DFT results

At the DFT-LDA level, BiSb3S6 (Cm) (P = 0.5 GPa) shows a volume of 23.7 Å³ per atom.